DFT-r2SCAN gives polar Pca2₁ HfO2 with cation-site fractions of 6.25% Y and 3.12% Mo (zero pressure, single Hf29Y2MoO64 SQS realization, uniform (no nucleation or domain walls) switching through the tetragonal phase) (remark: not checked against measurements) a barrier height for polarization switching of 58.6 meV per formula unit, an energy of the switched state relative to the initial state, with the dopant sites unchanged of -6.7 meV per formula unit and a spontaneous polarisation along c, taken as half the switched charge of 50.8 μC/cm2.

DFT-r2SCAN gives a V_O–N complex near the a-Al2O3/β-Ga2O3(-201) interface (0.7 Å into the a-Al2O3 from interface 2) (remark: one site in one model; a metastable level in HSE06; the glass itself may hold the carrier; the same calculation in HSE06 missed its lab check) a (+2/+1) CTL referenced to the VBM of β-Ga2O3 of 0.74 eV.

DFT-r2SCAN predicts that diffusion of the pair of substitutional Si and a vacancy on Al sites along the (101)[010] symmetric tilt grain boundary in θ-CuAl2 (remark: not checked against measurements; a lower structure of the clean boundary exists) has an activation energy for migration along [010] of 0.85 eV, an activation energy for migration along [-101] of 0.85 eV, a lowest activation energy for migration along the boundary minus that in the bulk of 0.10 eV and a migration barrier in the easiest direction minus the bulk's, plus the segregation energy of -0.42 eV.

RPBE on rescaled r2SCAN geometries gives a free-standing 1.95 nm diameter [100] nanowire of cubic Mo in Im-3m (60 atoms per unit cell) a Fermi-level DOS per atom of 0.844 states/(eV atom).